DFT results

Task: estimate the PW6B95-D3(BJ)//ωB97X-D3(BJ) result for the reactant complex of the gas-phase abstraction Ir(Me-amd)(CO)2 + OH → Ir(CH3NC(CH3)NCH2)(CO)2 + H2O (doublet; Me-amd: N,N'-dimethylacetamidinate) (remark: not checked against measurements).
Answer: H(298 K) − ΣH(free reactants, 298 K) -114.4 kJ/mol